{"formula": "CH₃O adsorbed on the Ir(211) surface with 1.6 preadsorbed EtCp ligands per nm²", "case": "1.82 nm² cell", "xc": "rev-vdW-DF2", "remark": "this method missed its lab check on clean surfaces; the clean surface's cell may differ in width", "ΔE_ads relative to the clean surface (positive = weaker adsorption) [eV]": 0.09}
{"formula": "N₂ adsorbed on Mo(110) in the presence of 1.7 preadsorbed ethylbenzene molecules per nm²", "case": "1.75 nm² cell, PhEt: ethylbenzene", "xc": "RPBE//rev-vdW-DF2", "remark": "the same calculation in rev-vdW-DF2 missed its lab check on clean surfaces; the search may have missed a lower arrangement of the layer; the clean surface's cell may differ in width", "ΔE_ads relative to the clean surface (positive = weaker adsorption) [eV]": 0.11}
{"formula": "HCOO* on Ru(101̄5) with C5H5 preadsorbed at 1.8 nm⁻²", "case": "1.69 nm² cell", "xc": "rev-vdW-DF2", "remark": "this method missed its lab check on clean surfaces; the clean surface's cell may differ in width", "ΔE_ads relative to the clean surface (positive = weaker adsorption) [eV]": -0.16}